Simulation summary

- rutile MgF2, carbon incorporated on the magnesium sublattice: DFT-HSE06 nearest-neighbour distance d_NN of C (neighbour: F), charge +2 1.30 angstrom, C dopant offset from the lattice site at q = +2 0.54 angstrom, nearest-neighbour distance d_NN of C (neighbour: F), charge +1 1.32 angstrom, C dopant offset from the lattice site at q = +1 0.56 angstrom, nearest-neighbour distance d_NN of C (neighbour: F), charge 0 1.49 angstrom, C dopant offset from the lattice site at q = 0 0.53 angstrom